## MoO8Zr3 in C222
LDA results
computed band-gap energy: 0.00 eV

## WC-type hafnium monosulfide(11-20) surface, 11.7 Å thick film
r2SCAN+SOC results
computed band-gap energy: 0.00 eV